First-principles data

LDA gives a neutral Mg-on-In antisite in Mg9In4 (I4/m) (39-atom cell) a DOS within ~0.4 eV of EF of 0.390 states/eV per atom.